Task: estimate the DFT-r2SCAN result for As substituting for Ti at the I2 intrinsic stacking fault on (0001) in Ti in P6$_{3}$/mmc (remark: this method missed its lab check; the reference site may not be converged; this method probably overstates the magnetism).
Answer: change in fault energy per 1% of sites, estimated for a dilute random solid solution -31.0 mJ/m²